With r2SCAN+rVV10, we obtain for As-doped wurtzite Al0.67Sc0.33N (8.33% anion substitution) (0 GPa, Al32Sc16N44As4 quasirandom supercell, single configuration) an effective coordination number of As of 4.5 and a mean bond length around As of 2.452 Å.